crystal & space group & functional & remark & result \\
\hline
Cd2HgZnS3Se & Pm & Stillinger-Weber (force field) & - & aggregate shear-wave velocity V_S 2.416 km s⁻¹; Debye temperature from elastic wave velocities 276.8 K \\
tetragonal zinc cadmium mercury sulfide (ZnCd2HgS4) & P-42m & WC & - & aggregate shear-wave velocity V_S 1.907 km s⁻¹; Debye temperature from elastic wave velocities 223.5 K \\
Al3Ga2PAs4 & Imm2 & DFT (PBEsol) & - & aggregate shear-wave velocity V_S 3.207 km s⁻¹; Debye temperature from elastic wave velocities 377.3 K; harmonic mean of the directional hole effective masses 0.199 m₀ \\
trigonal Fe9AlZn2 intermetallic & P-3m1 & MACE-MPA-0 (machine-learned potential) & - & aggregate shear-wave velocity V_S 2.557 km s⁻¹; Debye temperature from elastic wave velocities 373.2 K \\
orthorhombic CsAg2Bi intermetallic & Pmmn & hybrid DFT (HSE06) & - & aggregate shear-wave velocity V_S 1.123 km s⁻¹; Debye temperature from elastic wave velocities 114.1 K \\
orthorhombic Sr4SeS3 & Cmmm & DFT (PBEsol) & - & aggregate shear-wave velocity V_S 2.886 km s⁻¹; Debye temperature from elastic wave velocities 315.6 K \\
orthorhombic TaMoCoPt intermetallic & Pmmm & DFT (PBEsol) & - & aggregate shear-wave velocity V_S 2.967 km s⁻¹; Debye temperature from elastic wave velocities 406.2 K \\
orthorhombic GeSi5 & Cmc2_1 & DFT (r2SCAN) & - & aggregate shear-wave velocity V_S 4.399 km s⁻¹; Debye temperature from elastic wave velocities 518.0 K \\
orthorhombic yttrium lutetium silver oxide (Y3LuAg2O4) & Amm2 & MACE-MPA-0 (machine-learned potential) & - & aggregate shear-wave velocity V_S 2.158 km s⁻¹; Debye temperature from elastic wave velocities 272.4 K \\
orthorhombic magnesium cadmium zinc sulfide (MgCd2Zn2S5) & Imm2 & HSEsol & - & aggregate shear-wave velocity V_S 2.428 km s⁻¹; Debye temperature from elastic wave velocities 290.2 K \\
monoclinic cesium lanthanum scandium sulfide (Cs3LaSc2S6) & Cm & HISS & - & aggregate shear-wave velocity V_S 2.493 km s⁻¹; Debye temperature from elastic wave velocities 272.3 K \\
tetragonal magnesium cadmium selenide (MgCdSe2) & P-4m2 & DFT (r2SCAN) & - & aggregate shear-wave velocity V_S 1.923 km s⁻¹; Debye temperature from elastic wave velocities 213.4 K \\
monoclinic Rb3Sc3Te4Se2 & C2/m & PET-MAD-S 1.6 (machine-learned potential) & - & aggregate shear-wave velocity V_S 2.169 km s⁻¹; Debye temperature from elastic wave velocities 225.6 K \\
rhombohedral Tl3PS3 & R3m & DFT (PBEsol) & doubtful: two programs disagree under PBEsol & aggregate shear-wave velocity V_S 0.655 km s⁻¹; Debye temperature from elastic wave velocities 76.02 K \\
monoclinic yttrium hafnium zirconium antimonide (Y4HfZr3Sb4) & C2/m & SevenNet-0 (machine-learned potential) & - & aggregate shear-wave velocity V_S 1.895 km s⁻¹; Debye temperature from elastic wave velocities 216.0 K \\
tetragonal Rh2CdAu3Zn6 intermetallic & I4mm & PET-OMat-S (machine-learned potential) & - & aggregate shear-wave velocity V_S 1.626 km s⁻¹; Debye temperature from elastic wave velocities 217.8 K \\
triclinic barium tin lead oxide (Ba2SnPb3O6) & P1 & MACE-MPA-0 (machine-learned potential) & - & aggregate shear-wave velocity V_S 1.478 km s⁻¹; Debye temperature from elastic wave velocities 172.6 K \\
orthorhombic magnesium vanadium oxide (MgVO3) & Cmcm & HISS & - & aggregate shear-wave velocity V_S 3.688 km s⁻¹; Debye temperature from elastic wave velocities 516.1 K \\
monoclinic Ba2BiSbO2Te3 & Cm & MACE-MPA-0 (machine-learned potential) & - & aggregate shear-wave velocity V_S 1.733 km s⁻¹; Debye temperature from elastic wave velocities 182.4 K \\
orthorhombic NiSc intermetallic & Cmcm & DFT (PBEsol) & - & aggregate shear-wave velocity V_S 2.483 km s⁻¹; Debye temperature from elastic wave velocities 330.8 K \\
PbSi2Ge & Cm & DFT (PBEsol) & - & aggregate shear-wave velocity V_S 2.340 km s⁻¹; Debye temperature from elastic wave velocities 265.5 K \\
Ta3NbAsP3 & Cm & DFT (PBEsol) & - & aggregate shear-wave velocity V_S 3.344 km s⁻¹; Debye temperature from elastic wave velocities 440.5 K \\
monoclinic Ca4PBr5 & C2/m & DFT (r2SCAN) & - & aggregate shear-wave velocity V_S 2.136 km s⁻¹; Debye temperature from elastic wave velocities 225.2 K \\
monoclinic CsRbAu2Br2F4 & Cm & DFT (r2SCAN) & doubtful: it relaxed to a cell whose proportions differ from the given one's by over 8% & aggregate shear-wave velocity V_S 0.854 km s⁻¹; Debye temperature from elastic wave velocities 94.78 K \\